Relaxed structures from a DFT study of Cu on Ta's site at the 1/2⟨111⟩ 71° mixed dislocation in Ta (Im-3m)

They can include metastable forms and reference structures, such as a clean host or a free molecule. Learned potentials proposed many of the starting structures, and made any amorphous part.

The defect in the dipole's cell (CuTa413), relaxed in PBEsol with the first 222 atoms held:
414
Lattice="30.8487 0 -0.4737 1.2608 27.9065 0.4453 0 0 8.5265" pbc="T T T"
Ta 18.21 3.347 -0.18
Ta 26.488 3.178 -0.105
Ta 22.396 5.496 -0.124
Ta 30.56 5.538 -0.113
Ta 26.447 7.771 -0.126
Ta 18.468 7.927 -0.065
Ta 30.692 1.021 -0.037
Ta 14.782 10.532 0.032
Ta 7.152 10.682 0.148
Ta 10.999 13.112 0.087
Ta 7.092 15.407 0.147
Ta 3.541 8.005 0.234
Ta 10.897 8.396 0.165
Ta 4.018 3.467 0.433
Ta 8.194 5.916 0.442
Ta 8.321 1.388 0.553
Ta 16.731 1.161 0.71
Ta 12.544 3.618 0.685
Ta 20.988 3.244 0.791
Ta 25.112 5.465 0.83
Ta 16.938 5.655 0.817
Ta 29.119 7.811 0.797
Ta 29.246 3.231 0.864
Ta 21.11 7.844 0.857
Ta 17.312 10.373 0.935
Ta 13.34 8.198 1.018
Ta 13.573 13.009 0.996
Ta 13.613 17.757 0.997
Ta 9.647 20.142 1.04
Ta 5.534 22.376 1.026
Ta 13.698 22.417 1.038
Ta 9.606 24.735 1.019
Ta 5.402 26.893 0.951
Ta 6.077 8.172 1.098
Ta 9.707 10.812 1.052
Ta 5.829 12.969 1.112
Ta 9.69 15.467 1.05
Ta 5.74 17.719 1.105
Ta 13.751 26.983 1.077
Ta 2.086 10.318 1.183
Ta 2.459 5.63 1.303
Ta 2.677 1.157 1.415
Ta 6.875 3.611 1.431
Ta 11.108 1.388 1.567
Ta 15.388 3.482 1.689
Ta 11.217 5.923 1.664
Ta 23.741 3.183 1.763
Ta 27.831 5.48 1.782
Ta 19.676 5.563 1.765
Ta 23.771 7.785 1.788
Ta 15.867 8.04 1.885
Ta 8.526 8.387 1.937
Ta 8.203 26.988 1.936
Ta 12.26 10.707 1.957
Ta 8.401 13.1 2.016
Ta 12.291 15.434 1.957
Ta 8.356 17.796 2.011
Ta 12.322 20.127 1.968
Ta 8.263 22.433 1.974
Ta 12.353 24.729 1.994
Ta 4.626 10.489 2.079
Ta 16.543 26.885 2.065
Ta 0.925 7.888 2.187
Ta 1.184 3.33 2.306
Ta 5.258 5.752 2.266
Ta 5.515 1.293 2.397
Ta 9.711 3.66 2.478
Ta 13.907 1.295 2.568
Ta 26.488 3.178 2.737
Ta 18.21 3.347 2.662
Ta 22.396 5.496 2.718
Ta 30.56 5.538 2.73
Ta 14.147 5.773 2.69
Ta 26.447 7.771 2.716
Ta 30.692 1.021 2.806
Ta 18.468 7.927 2.778
Ta 14.782 10.532 2.874
Ta 10.998 13.112 2.929
Ta 10.988 17.809 2.925
Ta 10.982 22.448 2.926
Ta 6.848 24.683 2.892
Ta 10.978 27.022 2.926
Ta 10.897 8.396 3.007
Ta 7.152 10.682 2.99
Ta 7.092 15.407 2.989
Ta 6.974 20.103 2.959
Ta 3.541 8.005 3.076
Ta 4.018 3.467 3.275
Ta 8.194 5.916 3.284
Ta 8.321 1.388 3.396
Ta 12.544 3.618 3.527
Ta 16.731 1.161 3.552
Ta 20.988 3.244 3.633
Ta 29.119 7.81 3.639
Ta 29.246 3.231 3.706
Ta 25.112 5.465 3.672
Ta 16.938 5.655 3.659
Ta 21.11 7.844 3.699
Ta 17.312 10.373 3.777
Ta 13.573 13.009 3.838
Ta 13.613 17.757 3.839
Ta 5.402 26.893 3.793
Ta 6.078 8.172 3.94
Ta 13.341 8.199 3.86
Ta 9.707 10.812 3.894
Ta 9.69 15.466 3.893
Ta 5.74 17.719 3.947
Ta 9.647 20.142 3.882
Ta 5.534 22.376 3.869
Ta 13.698 22.417 3.88
Ta 9.606 24.735 3.861
Ta 13.751 26.983 3.919
Ta 2.086 10.318 4.026
Ta 5.829 12.969 3.954
Ta 2.459 5.63 4.145
Ta 2.677 1.157 4.257
Ta 6.875 3.611 4.273
Ta 11.108 1.388 4.409
Ta 15.388 3.482 4.531
Ta 11.216 5.923 4.506
Ta 23.74 3.183 4.605
Ta 27.831 5.48 4.624
Ta 19.676 5.563 4.607
Ta 23.771 7.785 4.63
Ta 15.867 8.04 4.727
Ta 8.527 8.387 4.779
Ta 12.26 10.707 4.799
Ta 12.291 15.434 4.799
Ta 12.322 20.127 4.81
Ta 8.263 22.433 4.816
Ta 12.353 24.729 4.836
Ta 8.203 26.988 4.778
Ta 4.626 10.489 4.921
Ta 8.401 13.1 4.858
Ta 8.356 17.796 4.853
Ta 16.543 26.885 4.907
Ta 0.925 7.888 5.029
Ta 1.184 3.33 5.148
Ta 5.258 5.752 5.108
Ta 5.515 1.293 5.239
Ta 9.711 3.66 5.32
Ta 13.907 1.295 5.41
Ta 18.21 3.347 5.504
Ta 14.147 5.773 5.532
Ta 30.692 1.021 5.648
Ta 26.488 3.178 5.58
Ta 22.396 5.496 5.561
Ta 30.56 5.538 5.572
Ta 26.447 7.771 5.558
Ta 18.468 7.927 5.62
Ta 14.782 10.532 5.716
Ta 6.848 24.683 5.734
Ta 10.897 8.396 5.849
Ta 7.152 10.682 5.833
Ta 10.999 13.113 5.771
Ta 7.092 15.407 5.831
Ta 10.988 17.809 5.767
Ta 6.974 20.103 5.801
Ta 10.982 22.448 5.768
Ta 10.978 27.022 5.768
Ta 3.541 8.005 5.918
Ta 4.018 3.467 6.117
Ta 8.194 5.916 6.127
Ta 8.321 1.388 6.238
Ta 16.731 1.161 6.394
Ta 12.544 3.618 6.369
Ta 20.988 3.244 6.476
Ta 29.246 3.231 6.548
Ta 25.112 5.465 6.514
Ta 16.938 5.655 6.501
Ta 21.11 7.843 6.541
Ta 29.119 7.811 6.482
Ta 17.312 10.373 6.619
Ta 5.402 26.893 6.635
Ta 13.341 8.198 6.702
Ta 9.707 10.812 6.736
Ta 13.573 13.009 6.68
Ta 9.69 15.467 6.735
Ta 13.613 17.757 6.681
Ta 9.647 20.142 6.724
Ta 5.534 22.376 6.711
Ta 13.698 22.417 6.722
Ta 9.606 24.735 6.703
Ta 6.077 8.172 6.782
Ta 5.829 12.969 6.796
Ta 5.74 17.719 6.789
Ta 13.751 26.983 6.761
Ta 2.086 10.318 6.868
Ta 2.459 5.63 6.987
Ta 2.677 1.157 7.099
Ta 6.875 3.611 7.115
Ta 11.108 1.388 7.251
Ta 11.217 5.923 7.347
Ta 23.741 3.183 7.447
Ta 15.388 3.482 7.373
Ta 19.676 5.563 7.45
Ta 27.831 5.48 7.467
Ta 23.771 7.785 7.473
Ta 15.867 8.04 7.57
Ta 8.527 8.387 7.621
Ta 12.26 10.707 7.641
Ta 12.291 15.434 7.642
Ta 8.203 26.988 7.62
Ta 8.401 13.1 7.7
Ta 8.356 17.796 7.695
Ta 12.322 20.127 7.653
Ta 8.263 22.433 7.659
Ta 12.353 24.729 7.678
Ta 16.543 26.885 7.75
Ta 4.626 10.49 7.763
Ta 0.925 7.888 7.871
Ta 1.184 3.33 7.99
Ta 5.258 5.752 7.95
Ta 5.515 1.293 8.081
Ta 9.712 3.66 8.162
Ta 13.907 1.295 8.252
Ta 14.147 5.772 8.374
Ta 10.988 17.809 8.61
Ta 6.974 20.103 8.643
Ta 10.982 22.448 8.611
Ta 6.848 24.683 8.577
Ta 10.978 27.022 8.611
Ta 22.344 0.92 -0.161
Ta 30.353 10.2 -0.192
Ta 30.253 14.965 -0.2
Ta 22.482 10.156 -0.082
Ta 26.404 12.452 -0.137
Ta 22.525 14.906 -0.077
Ta 18.662 12.716 -0.026
Ta 14.874 15.333 0.028
Ta 19.153 22.256 0.093
Ta 3.276 12.805 0.209
Ta 23.587 24.243 0.232
Ta 19.374 26.744 0.204
Ta 27.765 26.515 0.372
Ta 28.008 22.036 0.498
Ta 25.114 0.884 0.833
Ta 25.107 10.106 0.831
Ta 29.002 12.52 0.768
Ta 25.098 14.802 0.828
Ta 28.895 17.279 0.764
Cu 25.12 19.364 0.768
Ta 21.219 12.583 0.885
Ta 17.435 15.202 0.939
Ta 21.327 17.392 0.882
Ta 17.622 19.989 0.977
Ta 1.242 24.454 0.959
Ta 1.687 19.915 1.141
Ta 21.967 22.116 1.06
Ta 17.893 24.563 1.093
Ta 1.951 15.127 1.178
Ta 22.202 26.596 1.186
Ta 26.383 24.214 1.307
Ta 30.58 26.625 1.365
Ta 30.87 22.168 1.501
Ta 19.555 1.021 1.691
Ta 27.737 10.122 1.744
Ta 27.686 14.83 1.732
Ta 31.437 17.448 1.671
Ta 27.887 0.924 1.824
Ta 19.88 10.25 1.844
Ta 23.804 12.48 1.799
Ta 19.974 15.053 1.85
Ta 23.842 17.21 1.799
Ta 27.437 19.594 1.772
Ta 16.12 12.863 1.906
Ta 16.216 17.664 1.911
Ta 20.236 19.87 1.862
Ta 4.066 24.586 1.926
Ta 4.315 20.022 2.038
Ta 16.418 22.351 1.991
Ta 0.726 12.648 2.148
Ta 4.509 15.281 2.081
Ta 24.9 21.913 2.084
Ta 20.723 24.416 2.072
Ta 24.986 26.507 2.193
Ta 29.232 24.304 2.338
Ta 30.251 14.967 2.643
Ta 29.951 19.769 2.629
Ta 22.344 0.922 2.68
Ta 30.352 10.202 2.651
Ta 26.406 12.452 2.705
Ta 26.396 17.103 2.699
Ta 22.763 19.714 2.695
Ta 22.481 10.155 2.759
Ta 18.66 12.713 2.815
Ta 22.517 14.895 2.762
Ta 18.787 17.541 2.819
Ta 2.573 26.761 2.817
Ta 14.875 15.333 2.87
Ta 14.985 20.069 2.898
Ta 2.793 22.281 2.927
Ta 19.158 22.254 2.939
Ta 3.142 17.601 3.042
Ta 15.107 24.669 2.965
Ta 19.372 26.746 3.045
Ta 3.277 12.805 3.051
Ta 23.573 24.261 3.075
Ta 27.763 26.517 3.211
Ta 27.928 21.994 3.33
Ta 29.003 12.518 3.61
Ta 28.917 17.269 3.603
Ta 25.185 19.487 3.558
Ta 25.114 0.885 3.676
Ta 25.107 10.105 3.673
Ta 21.218 12.582 3.73
Ta 25.087 14.803 3.669
Ta 21.32 17.381 3.721
Ta 17.434 15.2 3.782
Ta 17.628 19.986 3.817
Ta 1.242 24.455 3.801
Ta 21.962 22.116 3.904
Ta 17.892 24.564 3.936
Ta 1.951 15.126 4.019
Ta 1.675 19.912 3.977
Ta 22.195 26.603 4.027
Ta 26.383 24.232 4.139
Ta 30.575 26.619 4.206
Ta 30.855 22.168 4.339
Ta 19.554 1.023 4.533
Ta 31.444 17.438 4.514
Ta 27.738 10.12 4.587
Ta 23.804 12.477 4.639
Ta 27.691 14.823 4.587
Ta 23.836 17.195 4.64
Ta 27.887 0.923 4.666
Ta 19.879 10.249 4.686
Ta 16.119 12.862 4.748
Ta 19.973 15.055 4.692
Ta 27.518 19.548 4.673
Ta 20.218 19.867 4.712
Ta 16.212 17.663 4.753
Ta 16.418 22.351 4.832
Ta 4.066 24.585 4.769
Ta 4.509 15.281 4.924
Ta 4.309 20.022 4.879
Ta 20.721 24.416 4.913
Ta 0.728 12.646 4.989
Ta 24.906 21.963 4.955
Ta 24.984 26.509 5.036
Ta 29.227 24.299 5.176
Ta 22.344 0.922 5.524
Ta 30.354 10.199 5.493
Ta 26.405 12.45 5.549
Ta 30.255 14.965 5.486
Ta 26.368 17.117 5.546
Ta 29.99 19.758 5.484
Ta 22.481 10.154 5.602
Ta 22.515 14.893 5.597
Ta 22.758 19.699 5.561
Ta 18.659 12.714 5.659
Ta 14.875 15.332 5.712
Ta 18.779 17.536 5.659
Ta 14.985 20.07 5.741
Ta 2.571 26.758 5.658
Ta 2.794 22.281 5.768
Ta 19.159 22.254 5.778
Ta 15.108 24.668 5.807
Ta 3.278 12.804 5.893
Ta 3.147 17.599 5.886
Ta 23.563 24.271 5.917
Ta 19.373 26.744 5.888
Ta 27.768 26.518 6.056
Ta 27.953 21.994 6.185
Ta 25.113 0.884 6.519
Ta 25.108 10.105 6.516
Ta 29.001 12.519 6.45
Ta 25.103 14.805 6.517
Ta 28.906 17.265 6.454
Ta 25.144 19.485 6.477
Ta 21.219 12.579 6.571
Ta 17.435 15.202 6.624
Ta 21.312 17.388 6.573
Ta 1.241 24.452 6.642
Ta 17.63 19.986 6.661
Ta 1.687 19.91 6.828
Ta 21.967 22.116 6.75
Ta 17.889 24.563 6.777
Ta 1.952 15.125 6.862
Ta 22.2 26.599 6.872
Ta 26.382 24.218 6.982
Ta 30.581 26.625 7.049
Ta 30.861 22.164 7.179
Ta 19.555 1.02 7.375
Ta 27.739 10.121 7.429
Ta 27.694 14.82 7.425
Ta 31.436 17.444 7.356
Ta 27.887 0.921 7.509
Ta 19.88 10.252 7.528
Ta 23.803 12.478 7.483
Ta 19.977 15.055 7.534
Ta 23.816 17.187 7.478
Ta 27.474 19.573 7.537
Ta 16.12 12.862 7.591
Ta 16.215 17.665 7.596
Ta 20.23 19.873 7.558
Ta 4.067 24.586 7.61
Ta 4.314 20.022 7.721
Ta 16.419 22.35 7.675
Ta 0.727 12.646 7.833
Ta 4.509 15.281 7.766
Ta 24.965 21.918 7.829
Ta 20.724 24.413 7.753
Ta 24.986 26.502 7.881
Ta 29.24 24.308 8.015
Ta 29.96 19.765 8.326
Ta 26.357 17.128 8.387
Ta 22.783 19.713 8.421
Ta 18.784 17.542 8.503
Ta 2.573 26.76 8.501
Ta 14.982 20.069 8.582
Ta 2.796 22.283 8.609
Ta 15.108 24.668 8.649
Ta 3.143 17.6 8.728

The defect in the dipole's cell (CuTa413), relaxed in PBEsol with the first 219 atoms held:
414
Lattice="30.8487 0 -0.4737 1.2608 27.9065 0.4453 0 0 8.5265" pbc="T T T"
Ta 18.21 3.347 -0.18
Ta 30.353 10.195 -0.191
Ta 26.488 3.178 -0.105
Ta 22.396 5.496 -0.124
Ta 30.56 5.538 -0.113
Ta 26.447 7.771 -0.126
Ta 18.468 7.927 -0.065
Ta 30.692 1.021 -0.037
Ta 14.782 10.532 0.032
Ta 7.152 10.682 0.148
Ta 10.999 13.112 0.087
Ta 7.092 15.407 0.147
Ta 3.541 8.005 0.234
Ta 10.897 8.396 0.165
Ta 3.28 12.8 0.208
Ta 4.018 3.467 0.433
Ta 8.194 5.916 0.442
Ta 8.321 1.388 0.553
Ta 12.544 3.618 0.685
Ta 20.988 3.244 0.791
Ta 25.112 5.465 0.83
Ta 16.938 5.655 0.817
Ta 29.119 7.811 0.797
Ta 29.246 3.231 0.864
Ta 21.11 7.844 0.857
Ta 13.34 8.198 1.018
Ta 9.647 20.142 1.04
Ta 5.534 22.376 1.026
Ta 9.606 24.735 1.019
Ta 5.402 26.893 0.951
Ta 6.077 8.172 1.098
Ta 9.707 10.812 1.052
Ta 5.829 12.969 1.112
Ta 9.69 15.467 1.05
Ta 5.74 17.719 1.105
Ta 13.751 26.983 1.077
Ta 2.086 10.318 1.183
Ta 2.459 5.63 1.303
Ta 2.677 1.157 1.415
Ta 6.875 3.611 1.431
Ta 11.108 1.388 1.567
Ta 15.388 3.482 1.689
Ta 11.217 5.923 1.664
Ta 23.741 3.183 1.763
Ta 27.831 5.48 1.782
Ta 19.676 5.563 1.765
Ta 23.771 7.785 1.788
Ta 15.867 8.04 1.885
Ta 8.526 8.387 1.937
Ta 4.061 24.584 1.924
Ta 8.203 26.988 1.936
Ta 12.26 10.707 1.957
Ta 8.401 13.1 2.016
Ta 8.356 17.796 2.011
Ta 4.319 20.026 2.043
Ta 8.263 22.433 1.974
Ta 12.353 24.729 1.994
Ta 4.626 10.489 2.079
Ta 4.515 15.278 2.082
Ta 0.925 7.888 2.187
Ta 1.184 3.33 2.306
Ta 5.258 5.752 2.266
Ta 5.515 1.293 2.397
Ta 9.711 3.66 2.478
Ta 13.907 1.295 2.568
Ta 26.488 3.178 2.737
Ta 18.21 3.347 2.662
Ta 22.396 5.496 2.718
Ta 30.56 5.538 2.73
Ta 14.147 5.773 2.69
Ta 26.447 7.771 2.716
Ta 30.353 10.195 2.651
Ta 30.692 1.021 2.806
Ta 18.468 7.927 2.778
Ta 2.568 26.757 2.815
Ta 14.782 10.532 2.874
Ta 10.998 13.112 2.929
Ta 10.988 17.809 2.925
Ta 10.982 22.448 2.926
Ta 6.848 24.683 2.892
Ta 10.978 27.022 2.926
Ta 10.897 8.396 3.007
Ta 7.152 10.682 2.99
Ta 7.092 15.407 2.989
Ta 3.157 17.596 3.046
Ta 6.974 20.103 2.959
Ta 3.541 8.005 3.076
Ta 3.28 12.8 3.051
Ta 4.018 3.467 3.275
Ta 8.194 5.916 3.284
Ta 8.321 1.388 3.396
Ta 12.544 3.618 3.527
Ta 20.988 3.244 3.633
Ta 29.119 7.81 3.639
Ta 29.246 3.231 3.706
Ta 25.112 5.465 3.672
Ta 16.938 5.655 3.659
Ta 21.11 7.844 3.699
Ta 5.402 26.893 3.793
Ta 6.078 8.172 3.94
Ta 13.341 8.199 3.86
Ta 9.707 10.812 3.894
Ta 9.69 15.466 3.893
Ta 5.74 17.719 3.947
Ta 9.647 20.142 3.882
Ta 5.534 22.376 3.869
Ta 9.606 24.735 3.861
Ta 13.751 26.983 3.919
Ta 2.086 10.318 4.026
Ta 5.829 12.969 3.954
Ta 2.459 5.63 4.145
Ta 2.677 1.157 4.257
Ta 6.875 3.611 4.273
Ta 11.108 1.388 4.409
Ta 15.388 3.482 4.531
Ta 11.216 5.923 4.506
Ta 23.74 3.183 4.605
Ta 27.831 5.48 4.624
Ta 19.676 5.563 4.607
Ta 23.771 7.785 4.63
Ta 15.867 8.04 4.727
Ta 8.527 8.387 4.779
Ta 12.26 10.707 4.799
Ta 8.263 22.433 4.816
Ta 4.061 24.584 4.767
Ta 12.353 24.729 4.836
Ta 8.203 26.988 4.778
Ta 4.626 10.489 4.921
Ta 8.401 13.1 4.858
Ta 4.515 15.278 4.924
Ta 8.356 17.796 4.853
Ta 4.319 20.026 4.885
Ta 0.925 7.888 5.029
Ta 1.184 3.33 5.148
Ta 5.258 5.752 5.108
Ta 5.515 1.293 5.239
Ta 9.711 3.66 5.32
Ta 13.907 1.295 5.41
Ta 18.21 3.347 5.504
Ta 14.147 5.773 5.532
Ta 30.353 10.195 5.493
Ta 30.692 1.021 5.648
Ta 26.488 3.178 5.58
Ta 22.396 5.496 5.561
Ta 30.56 5.538 5.572
Ta 26.447 7.771 5.558
Ta 18.468 7.927 5.62
Ta 14.782 10.532 5.716
Ta 6.848 24.683 5.734
Ta 2.568 26.757 5.657
Ta 10.897 8.396 5.849
Ta 7.152 10.682 5.833
Ta 10.999 13.113 5.771
Ta 7.092 15.407 5.831
Ta 10.988 17.809 5.767
Ta 6.974 20.103 5.801
Ta 10.982 22.448 5.768
Ta 10.978 27.022 5.768
Ta 3.541 8.005 5.918
Ta 3.28 12.8 5.893
Ta 3.157 17.596 5.889
Ta 4.018 3.467 6.117
Ta 8.194 5.916 6.127
Ta 8.321 1.388 6.238
Ta 12.544 3.618 6.369
Ta 20.988 3.244 6.476
Ta 29.246 3.231 6.548
Ta 25.112 5.465 6.514
Ta 16.938 5.655 6.501
Ta 21.11 7.843 6.541
Ta 29.119 7.811 6.482
Ta 5.402 26.893 6.635
Ta 13.341 8.198 6.702
Ta 9.707 10.812 6.736
Ta 9.69 15.467 6.735
Ta 9.647 20.142 6.724
Ta 5.534 22.376 6.711
Ta 9.606 24.735 6.703
Ta 6.077 8.172 6.782
Ta 5.829 12.969 6.796
Ta 5.74 17.719 6.789
Ta 13.751 26.983 6.761
Ta 2.086 10.318 6.868
Ta 2.459 5.63 6.987
Ta 2.677 1.157 7.099
Ta 6.875 3.611 7.115
Ta 11.108 1.388 7.251
Ta 11.217 5.923 7.347
Ta 23.741 3.183 7.447
Ta 15.388 3.482 7.373
Ta 19.676 5.563 7.45
Ta 27.831 5.48 7.467
Ta 23.771 7.785 7.473
Ta 15.867 8.04 7.57
Ta 8.527 8.387 7.621
Ta 12.26 10.707 7.641
Ta 4.061 24.584 7.609
Ta 8.203 26.988 7.62
Ta 8.401 13.1 7.7
Ta 8.356 17.796 7.695
Ta 4.319 20.026 7.727
Ta 8.263 22.433 7.659
Ta 12.353 24.729 7.678
Ta 4.626 10.49 7.763
Ta 4.515 15.278 7.767
Ta 0.925 7.888 7.871
Ta 1.184 3.33 7.99
Ta 5.258 5.752 7.95
Ta 5.515 1.293 8.081
Ta 9.712 3.66 8.162
Ta 13.907 1.295 8.252
Ta 14.147 5.772 8.374
Ta 2.568 26.757 8.5
Ta 10.988 17.809 8.61
Ta 6.974 20.103 8.643
Ta 10.982 22.448 8.611
Ta 6.848 24.683 8.577
Ta 10.978 27.022 8.611
Ta 3.157 17.596 8.731
Ta 22.341 0.921 -0.151
Ta 30.249 14.973 -0.196
Ta 22.484 10.15 -0.087
Ta 26.409 12.46 -0.137
Ta 22.515 14.871 -0.094
Ta 18.655 12.706 -0.032
Ta 19.222 22.22 0.087
Ta 19.396 26.719 0.207
Ta 23.589 24.261 0.298
Ta 27.784 26.542 0.381
Ta 28.008 22.04 0.527
Ta 16.741 1.15 0.709
Ta 25.113 0.895 0.839
Ta 25.109 10.106 0.83
Ta 29.003 12.527 0.769
Ta 25.1 14.804 0.817
Ta 28.89 17.283 0.768
Ta 24.924 19.557 0.794
Ta 17.311 10.369 0.935
Ta 21.219 12.564 0.88
Ta 17.417 15.191 0.932
Ta 21.298 17.355 0.86
Ta 17.622 19.983 0.946
Ta 13.57 13.01 0.995
Ta 13.609 17.762 0.991
Ta 13.705 22.425 1.036
Ta 1.25 24.452 0.963
Ta 1.685 19.905 1.143
Ta 22.116 22.003 1.063
Ta 17.935 24.539 1.095
Ta 1.954 15.125 1.18
Ta 22.199 26.588 1.205
Ta 26.43 24.271 1.33
Ta 30.594 26.633 1.368
Ta 30.863 22.16 1.505
Ta 19.554 1.018 1.696
Ta 27.739 10.126 1.745
Ta 27.684 14.847 1.741
Ta 31.434 17.449 1.675
Ta 27.891 0.932 1.827
Ta 19.879 10.244 1.842
Ta 23.809 12.473 1.794
Ta 19.959 15.026 1.838
Ta 23.828 17.148 1.792
Ta 27.411 19.598 1.787
Ta 20.186 19.846 1.805
Ta 16.112 12.857 1.903
Ta 16.204 17.665 1.9
Ta 12.287 15.435 1.955
Ta 12.324 20.132 1.964
Ta 16.438 22.352 1.984
Ta 20.774 24.373 2.08
Ta 16.566 26.875 2.066
Ta 0.726 12.647 2.151
Ta 25.061 22 2.232
Ta 24.985 26.524 2.217
Ta 29.263 24.326 2.354
Ta 30.249 14.973 2.644
Ta 22.672 19.616 2.624
Ta 29.933 19.765 2.628
Ta 22.34 0.926 2.691
Ta 26.411 12.459 2.704
Ta 22.507 14.875 2.75
Ta 26.358 17.158 2.701
Ta 22.485 10.15 2.755
Ta 18.654 12.706 2.812
Ta 18.764 17.521 2.798
Ta 14.867 15.333 2.865
Ta 14.985 20.08 2.889
Ta 19.208 22.232 2.931
Ta 2.793 22.275 2.929
Ta 15.126 24.667 2.964
Ta 19.39 26.726 3.047
Ta 23.582 24.278 3.127
Ta 27.78 26.539 3.223
Ta 27.991 22.033 3.367
Ta 16.739 1.152 3.55
Ta 29.005 12.525 3.61
Ta 28.904 17.272 3.61
Ta 25.111 0.893 3.683
Ta 25.112 10.105 3.672
Ta 21.22 12.564 3.721
Ta 25.099 14.805 3.672
Ta 21.282 17.33 3.706
Ta 25.062 19.528 3.667
Ta 17.31 10.369 3.776
Ta 13.569 13.009 3.837
Ta 17.418 15.195 3.773
Ta 13.605 17.762 3.833
Ta 17.612 19.985 3.798
Ta 1.249 24.451 3.805
Ta 22.053 22.069 3.928
Ta 13.703 22.425 3.876
Ta 17.929 24.543 3.936
Ta 1.953 15.126 4.023
Ta 1.675 19.906 3.98
Ta 22.195 26.593 4.045
Ta 26.417 24.263 4.168
Ta 30.59 26.628 4.211
Ta 30.861 22.161 4.345
Ta 19.553 1.018 4.539
Ta 31.442 17.445 4.519
Ta 27.741 10.124 4.587
Ta 23.808 12.471 4.637
Ta 27.685 14.846 4.584
Ta 23.802 17.178 4.633
Ta 27.483 19.574 4.648
Ta 27.89 0.93 4.668
Ta 19.88 10.243 4.684
Ta 16.113 12.858 4.746
Ta 19.954 15.02 4.676
Ta 16.197 17.662 4.739
Ta 20.21 19.837 4.672
Ta 12.288 15.434 4.796
Ta 12.322 20.132 4.807
Ta 16.433 22.355 4.825
Ta 20.752 24.39 4.919
Ta 16.564 26.876 4.91
Ta 0.726 12.647 4.993
Ta 24.996 21.994 5.075
Ta 24.981 26.519 5.059
Ta 29.256 24.317 5.197
Ta 22.34 0.923 5.534
Ta 26.408 12.461 5.544
Ta 30.249 14.972 5.488
Ta 26.348 17.145 5.549
Ta 22.675 19.629 5.533
Ta 29.962 19.763 5.481
Ta 22.485 10.149 5.598
Ta 22.519 14.879 5.596
Ta 18.655 12.7 5.654
Ta 14.866 15.334 5.708
Ta 18.756 17.529 5.651
Ta 14.983 20.079 5.73
Ta 19.2 22.229 5.778
Ta 2.793 22.274 5.77
Ta 15.123 24.667 5.806
Ta 19.389 26.727 5.891
Ta 23.569 24.264 5.97
Ta 27.779 26.538 6.064
Ta 27.981 22.022 6.211
Ta 16.741 1.149 6.393
Ta 25.111 0.892 6.525
Ta 25.112 10.105 6.515
Ta 29.003 12.524 6.454
Ta 25.103 14.799 6.512
Ta 21.268 17.326 6.539
Ta 28.897 17.276 6.456
Ta 25.056 19.52 6.519
Ta 17.31 10.37 6.618
Ta 21.217 12.562 6.565
Ta 17.42 15.192 6.615
Ta 17.606 19.985 6.639
Ta 1.25 24.451 6.647
Ta 13.57 13.009 6.679
Ta 13.608 17.763 6.677
Ta 13.704 22.424 6.719
Ta 1.685 19.904 6.825
Ta 22.051 22.04 6.776
Ta 17.93 24.539 6.778
Ta 1.954 15.125 6.864
Ta 22.195 26.584 6.89
Ta 26.426 24.259 7.011
Ta 30.592 26.629 7.052
Ta 30.863 22.163 7.187
Ta 19.554 1.014 7.381
Ta 27.74 10.124 7.429
Ta 27.684 14.845 7.427
Ta 31.437 17.445 7.361
Ta 27.89 0.929 7.51
Ta 19.879 10.245 7.526
Ta 23.806 12.471 7.477
Ta 19.962 15.033 7.528
Ta 23.783 17.17 7.47
Ta 27.449 19.578 7.51
Ta 20.188 19.837 7.505
Ta 16.114 12.86 7.588
Ta 12.287 15.434 7.639
Ta 16.2 17.664 7.585
Ta 12.319 20.132 7.648
Ta 16.431 22.355 7.668
Ta 0.725 12.648 7.835
Ta 20.778 24.36 7.768
Ta 16.565 26.873 7.752
Ta 25.082 22.014 7.92
Ta 24.984 26.516 7.902
Ta 29.265 24.324 8.038
Cu 22.599 19.527 8.29
Ta 29.956 19.767 8.323
Ta 26.326 17.16 8.387
Ta 14.867 15.334 8.549
Ta 18.769 17.527 8.486
Ta 14.979 20.081 8.575
Ta 2.794 22.275 8.613
Ta 15.125 24.666 8.649
